formula, symmetry, theory, "E_mix (ref. SnB2O3F2 and GeB2O3F2, both P31m) [meV atom⁻¹]", directionally averaged hole effective mass (harmonic mean) [m_e]
SnGeB4O6F4, Cm, rev-vdW-DF2, 1.233, 1.910